crystal; symmetry; method; formation energy [eV/atom]
Ag4In4Se3S5; No. 1; PBEsol; -0.40